According to GGA-PBE, an atomically thin sheet of InGe2SbS5 (biaxial strain ε_∥ = +1.2%) (remark: doubtful) has an electron affinity of 4.8 eV.
According to GGA-PBE, a sheet of Bi2Te2Se (+2% biaxial strain in its plane) has an electron affinity of 4.9 eV.
At the RPBE level, an atomically thin sheet of molybdenum diselenide (MoSe2) (constrained to the MoS2 lattice) shows an electron affinity of 3.7 eV.
According to LAK, a sheet of CuTe2I has an electron affinity of 4.0 eV.